Calculations on Cd(Ag) in Ti3Ag (P4/nmm, #129) (1 in every 8 substituted) with r2SCAN meta-GGA yield an a-axis lattice constant of 2.906 Å, a lattice constant c of 16.42 Å, a ⟨dNN⟩ (dopant site, 12-fold coordination) of 2.936 Å and a volume change per atom of 0.535 %.

Calculations on Va(Zn)^× in MgAg5Zn2 (I4/mcm, #140) (32-atom supercell) with r2SCAN-L yield an average DOS within approximately ±0.4 eV of the Fermi level of 0.281 states/eV per atom.

With optB88-vdW, we obtain for RbSnTe2S (P-1) a computed direct gap Eg,dir of 0.981 eV.

Calculations on the (11-20) surface of ScZrSnC (P-6m2) (8.3 Å film) with r2SCAN meta-GGA yield an average DOS within approximately ±0.2 eV of the Fermi level of 0.562 states/eV per atom.

With vdW-DF-cx, we obtain for Ga(Si) (3-fold site) in ScRhNiSi3 (C2/m, #12) (1 in every 24 substituted) an average DOS within approximately ±0.4 eV of the Fermi level of 0.379 states/eV per atom.

Calculations on Va(Hf)^× (site 2 of 2) in ordered Hf0.75Ti0.25N (P4/mmm, #123) (32-atom supercell) with DFT (PBEsol) yield an average DOS within approximately ±0.4 eV of the Fermi level of 0.338 states/eV per atom.

With BLYP, we obtain for Au(Al)^× in Zr3Pt2AuAl3 (P31m, #157) (54-atom supercell) an average DOS within approximately ±0.4 eV of the Fermi level of 0.572 states/eV per atom.

With r2SCAN+SOC, we obtain for Si(Ge) in CuGeAsS (R3m, #160) (1 in every 13 substituted) a substitutional energy of -0.36 eV.

With HISS, we obtain for Va(S)^× (site 2 of 5) in ordered Cd0.4Zn0.6S (Cm, #8) (30-atom supercell) a computed width of the largest electronic gap close to EF of 2.833 eV and a computed energy gap between occupied and unoccupied states of 2.833 eV.

Calculations on Va(Ag)^× (4-fold site) in BaAg2CuF8 (I-4, #82) (24-atom supercell) with DFT (PBEsol) yield an average DOS within approximately ±0.4 eV of the Fermi level of 0.263 states/eV per atom, a spin polarisation in the vicinity of the Fermi level of -48.01 %, a total spin moment per cell of 1.001 μB and a highest spin moment of any atom of 0.353 μB.

Calculations on the (11-20) facet of ordered Hf1.5Zr0.5CSn (P3m1, #156) (slab thickness = 6.6 Å) with r2SCAN meta-GGA yield a computed bandgap of 0.00 eV.

With r2SCAN meta-GGA, we obtain for a neutral Se vacancy (site 1 of 2) in Pb6S2Se3Te (P-3m1) (48-atom cell, from the pure elements) a formation enthalpy of 2.51 eV.

With HSE06 hybrid DFT, we obtain for a neutral Si vacancy in YPd5Si (P4/mmm) (28-atom cell) an average DOS within approximately ±0.4 eV of the Fermi level of 0.242 states/eV per atom.

With r2SCAN+SOC, we obtain for a neutral Zn vacancy in BaMgPt2Zn (I-4m2) (25-atom cell) an average DOS within approximately ±0.4 eV of the Fermi level of 0.344 states/eV per atom.

With DFT-LDA, we obtain for Va(Mg)^× in MgYSn2 (I-42m, #121) (32-atom cell, chemical potentials of the pure elements) (remark: doubtful: it includes the strain energy of another functional's geometry) a formation enthalpy of 1.56 eV.

With r2SCAN+rVV10, we obtain for In(Ge) in Cu9Al2Ge (P4/mmm, #123) (1 in every 4 substituted) an average DOS within approximately ±0.4 eV of the Fermi level of 0.277 states/eV per atom.

With HSE06 hybrid DFT, we obtain for a (11-20) surface slab of BaCu2Al (thickness: approx. 13 Å, indexing: ordered cell) a computed bandgap of 0.00 eV.

Calculations on the (101) facet of CaCu4Zn2 (I4/mmm, #139) (slab thickness = 3.9 Å) with DFT (PBEsol) yield a workfunction of 4.38 eV.

Calculations on the (100) facet of CaPdAgSi2 (I-4m2, #119) (slab thickness = 6.3 Å) with r2SCAN+D3(BJ) yield a γ_surf of 1.46 J/m^2.

With HSE06 hybrid DFT, we obtain for Ta(Hf)^× in a sheet of Hf2TaSe6 (36-atom supercell) an average DOS within approximately ±0.4 eV of the Fermi level of 0.260 states/eV per atom.

Calculations on Cu(As) (8-fold site) in niobium diarsenide (C2/m, #12) (1 in every 24 substituted) with TM (remark: doubtful: it includes the strain energy of another functional's geometry) yield a substitutional energy of 2.81 eV.

With GAM, we obtain for Fe4CoNi3Pt4 (Imm2, #44) a magnetization M of 1.51 Bohr magnetons per atom.

Calculations on the (010) surface of α-HGaO2 (Pnma) (5.9 Å film) with DFT (PBEsol) yield an ionization energy of 7.42 eV.

With DFT-LDA, we obtain for the (110) facet of half-Heusler NiMnSb (F-43m, #216) (slab thickness = 8.2 Å) an average DOS within approximately ±0.2 eV of the Fermi level of 0.461 states/eV per atom, a spin polarisation in the vicinity of the Fermi level of 28.14 % and a highest spin moment of any atom of 3.904 μB.